{"formula": "cotunnite hafnia", "xc": "HSE06", "calculated E_gap [eV]": 4.93, "measured": "HfO2 (monoclinic, P21/c): band gap 5.7 eV"}